formula; symmetry; case; theory; remark; result
cubic Sc2O3; Ia-3; Pt interstitial defect; DD-RSH-CAM; "a lower state may be missing; the guest may have taken a host atom's site; spin-orbit coupling matters here, and is left out; less sure for a partly filled d or f shell; the host's gap may be too wide; this method missed its lab check"; "(2-/0) charge transition level above the VBM 5.48 eV; (2-/0) charge transition level below the CBM 1.80 eV"
wurtzite ZnO(10-10) face after fluorination to 11.9 F atoms per nm²; -; F atom (bonded to Mo, and to 2 Zn of the surface) of intact adsorbed MoF6, areal coverage of 0.75 per square nanometer; r2SCAN ΔSCF on r2SCAN+rVV10 geometries; "its lab check passed, but had no case like this; the surface is metastable, as it has a lower form; partly dissociated, with a bond stretched by over 18%; at best metastable, as a reacted form is lower; a bond of the surface opens"; F 1s BE (vs. E_vac of the adsorbate-free surface, one-point calibration to experiment) 692.24 eV
Si0.5Ge0.5(100) with Si–OH and Ge–H on every dimer, alternating sides along the dimer row; -; "Ti atom (in C6H18N3Ti; bonded to 3 N, and to O of the surface) of the adsorbed product of the step O-H* + Ti(NMe2)4 → O-Ti(NMe2)3* + HNMe2, areal coverage of 0.82 per square nanometer"; r2SCAN+rVV10; "one random arrangement of the alloy; the product may have lower forms"; "internuclear distance of the titanium-nitrogen bond 1.89 Å; Ti–O bond length to the surface 1.87 Å; vertical offset Δz from the highest non-H atom of the pre-adsorption surface 1.8 Å"
monoclinic Ga2O3; -; H interstitial defect next to a Ga vacancy, Ga site type: 4 × O at mean 1.84 Å, spin polarization 2 μB at q = +2 and 1 μB at q = +1; r2SCAN; "the same atoms are lower as another defect; one vibration describes it poorly; the host also self-traps holes; from an extrapolated curve; such barriers missed their lab check, and real ones can be far lower"; "classical hole capture barrier at charge +1 from the configuration coordinate diagram 0.29 eV; Marcus barrier for hole capture in charge state +1 0.32 eV"
alpha-Al2O3; R-3c; W interstitial defect, N↑ − N↓ equivalent to 2 μB at q = +2 and 1 μB at q = +1; HSE06; such energies were too low in their lab check; "Eem^vert (e⁻ capture, initial q = +2) 1.56 eV; Franck-Condon photoionization energy for electron release from charge +1 3.77 eV; vertical luminescence energy for valence-band hole capture, initial defect charge +1 4.34 eV; vertical photoionization energy for hole emission from charge state +2 6.55 eV"
α-cristobalite SiO2(101) with 4.9 single silanols per nm²; -; "band of the Si-O stretch of OH bonded to Si (mixed with the bend of OH bonded to Si; motion of the slab's own bonds; the lower in wavenumber of 2 such; 3 modes per cell) at the reacting site before the step Al-O-H* + HfCl4 → Al-O-HfCl3* + HCl (earlier: AlMe3 monomer binds at O-H and loses Me as CH4, then H2O replaces the grafted group's Me with OH, releasing CH4 (twice)), 1.6 nm² cell"; r2SCAN+rVV10; such values missed their lab check in r2SCAN+rVV10; "harmonic frequency ω of the band's lowest-frequency mode 899 1/cm; max. harmonic freq. in the band 929 1/cm; harmonic frequency (E ⊥ surface) 920 1/cm; harmonic frequency ω as probed by a surface-parallel IR field 913 1/cm"
(100) crystal face of the δ form of ZnCl2; -; reaction Zn* + Cl* + HI(g) → ZnI* + HCl(g) at a top Zn atom (originally bonded to 4 Cl), 1.82 nm² slab cell; r2SCAN+rVV10; not checked against measurements; reaction energy of the ligand's uptake -0.25 eV
a 6-atom Zn cluster on θ-TaN(0001), with a full layer of NH in the places of the next N; -; unreacted with the surface; r2SCAN+rVV10; "this method missed its lab check; the program warned about an electronic state; the slab's magnetism may be an artefact; an idealized termination"; E(heaped or upright) − E(flat-lying) -1.61 eV